First-principles data

rock-salt CsCl(110) surface (Fm-3m, no. 225), 4.9 Å thick film by r2SCAN+rVV10 → electron affinity 0.75 eV
LiGaS<sub>2</sub> (I-42d, no. 122), As-for-S substitution (As<sub>S</sub>), 1 out of 16 by MACE-MPA-0 (machine-learned potential) → substitution energy E<sub>sub</sub> 2.29 eV
MoP (P3m1, no. 156), S-for-P substitution (S<sub>P</sub>), 1 out of 18 by rSCAN → mean density of states in a window of roughly ±0.4 eV centred on E<sub>F</sub> 0.350 states/eV per atom
Hf<sub>3</sub>ZrN<sub>4</sub> (R-3m, no. 166) by LDA → theoretical E<sub>g</sub> 0.00 eV
NiCu<sub>2</sub>, slab cut parallel to the (010) plane, ~11 Å thick by WC → vacuum work function 4.75 eV
TiNbRu<sub>4</sub>Al<sub>2</sub> (R-3m, no. 166) by PBEsol → C<sub>33</sub> 385.8 GPa, C<sub>44</sub> 109.8 GPa, Voigt-Reuss-Hill Poisson ratio ν<sub>VRH</sub> 0.300, longitudinal wave speed c<sub>L</sub> in a polycrystal 6.584 km/s, isotropic aggregate V<sub>S</sub> 3.519 km/s, θ<sub>D</sub> from the mean sound velocity 485.4 K
ZrNbCN (P4/mmm), neutral Nb vacancy, 32-atom cell by optB88-vdW → mean density of states in a window of roughly ±0.4 eV centred on E<sub>F</sub> 0.353 states/eV per atom
HfTi<sub>3</sub>Si<sub>3</sub>Ge (Pm, no. 6), Mo-for-Ti substitution (Mo<sub>Ti</sub>) (site 3 of 3), 1 out of 12 by r2SCAN → mean density of states in a window of roughly ±0.4 eV centred on E<sub>F</sub> 0.391 states/eV per atom
ZrSSe, neutral missing S atom (v<sub>S</sub>) (site 2 of 3) in a sheet, 24 atoms/cell by PBE → thickness between the outermost atoms 3.356 Å, average displacement of first-nearest-neighbor atoms away from the defect site 0.400 Å, maximum change in position of a host atom 0.415 Å
BaSrTi<sub>2</sub>O<sub>6</sub> (R3m, no. 160) by PBEsol → average high-frequency dielectric constant 6.174, directionally averaged long-wavelength refractive index 2.485, Δn (n<sub>e</sub> − n<sub>o</sub>) -0.051; vs measured: Ba0.5Sr0.5TiO3 (alloy, Pm-3m): electronic permittivity = 5.48 (298 K, square of refractive index, film deposited at 50% OMR, refractive index squared), refractive index = 2.45 (film, at 470 nm, 298 K)
SnSi<sub>5</sub>(11-20) surface (P3m1, no. 156), hydrogen-terminated film, 7.9 Å thick by revPBE (remark: doubtful: it includes the strain energy of another functional's geometry) → surface formation energy with respect to the bulk and H<sub>2</sub> molecules -0.026 J/m^2
Bi<sub>2</sub>InSbTe<sub>6</sub> (Pm, no. 6), two-dimensional structure, 1 monolayer by PBE+D3(BJ) → average nearest-neighbor distance 3.015 Å, thickness between the outermost atoms 7.460 Å, cell parameter a 4.297 Å, unit-cell edge length b 7.387 Å
NiAsSe(001) surface (P2<sub>1</sub>3, no. 198), 11.8 Å thick film by r2SCAN (remark: doubtful: it includes the strain energy of another functional's geometry) → γ<sub>surf</sub> 0.55 J/m^2
BN (P-6m2, no. 187), neutral missing B atom (v<sub>B</sub>) (site 1 of 2), supercell size: 48 atoms, chemical potential limit: B-rich by rev-vdW-DF2 → defect formation enthalpy ΔH<sub>f</sub> 10.03 eV
Sn3Ge2 (Cm), neutral Ge vacancy (site 2 of 4), 30-atom cell, Ge-rich by PBEsol → defect formation enthalpy ΔH<sub>f</sub> 1.30 eV
CoNi<sub>3</sub>Pd<sub>4</sub> (R-3m, no. 166) by SevenNet-0 (machine-learned potential) → polycrystalline shear modulus in the Voigt-Reuss-Hill approximation 51.55 GPa, Young's modulus (Voigt–Reuss–Hill average) 139.6 GPa, C<sub>11</sub> 240.2 GPa, C<sub>12</sub> 105.3 GPa, C<sub>13</sub> 109.6 GPa, C<sub>33</sub> 323.8 GPa
rock-salt SrTe (Fm-3m, no. 225), As-for-Te substitution (As<sub>Te</sub>), 1 out of 16 by PBE (remark: doubtful) → substitution energy E<sub>sub</sub> 2.27 eV
Ga3Al2P4As (Imm2), neutral Al-on-P antisite (next to 3 Al and 1 Ga), 30-atom cell by PBE (remark: doubtful: the moment doesn't fit the electron count, so bands are partly filled on this k-mesh) → net magnetic moment of the simulation cell (spin only) 0.778 μB, maximum spin magnetic moment on a single atom 0.059 μB
MgCdZn<sub>3</sub>S<sub>5</sub>(11-20) surface (R3m, no. 160), 5.8 Å thick film by revPBE+D3(BJ) (remark: doubtful: it includes the strain energy of another functional's geometry) → γ<sub>surf</sub> 0.85 J/m^2
Al<sub>2</sub>NP (R3m, no. 160) by PBE+D3 → theoretical E<sub>g</sub> 0.00 eV
InCu<sub>3</sub>O<sub>2</sub> (R-3m, no. 166) by PBE+U (remark: doubtful) → mean density of states in a window of roughly ±0.2 eV centred on E<sub>F</sub> 0.027 states/eV per atom
BeSnAs<sub>2</sub>(11-20) surface (R3m, no. 160), 3.9 Å thick film by LDA → theoretical minimum direct band gap 1.055 eV
Cd<sub>3</sub>SeTe<sub>2</sub> (P3m1, no. 156), neutral missing Cd atom (v<sub>Cd</sub>) (next to 1 Se and 3 Te), 24-atom supercell, referenced to the pure elements by BLYP (remark: doubtful: it includes the strain energy of another functional's geometry) → defect formation enthalpy ΔH<sub>f</sub> 2.08 eV
YScTa2O8 (P2) by PBE (remark: doubtful: it includes the strain energy of another functional's geometry) → E<sub>form</sub> -3.28 eV atom⁻¹